Computed values

compound & space group & method & remark & E_f [eV/atom] \\
\hline
orthorhombic Hf₂TiCrN₄ & Pmm2 & DFT-r2SCAN & doubtful: it includes the strain energy of another functional's geometry & -1.7 \\
orthorhombic Hf₃ZrC₃N & Amm2 & AM05 & doubtful: it includes the strain energy of another functional's geometry & -1.3 \\
Ag2CuSnTe4 & Aem2 & DFT-r2SCAN & - & -0.2 \\
monoclinic PdCu₂Sn₄ & C2/m & DFT-HSE06 & - & -0.2 \\
LuScB2O6 & R-3 & DFT-r2SCAN & - & -3.3 \\
tetragonal BaPtIrSi₂ & I4̄m2 & DFT (LDA) & doubtful: it includes the strain energy of another functional's geometry & -0.8 \\
orthorhombic Fe₄Co₃Pt₂ & Imm2 & DFT-PBEsol & - & 0.0 \\
trigonal InAl₅AsSb₅ & P3m1 & DFT-HSE06 & doubtful: it includes the strain energy of another functional's geometry & -0.3 \\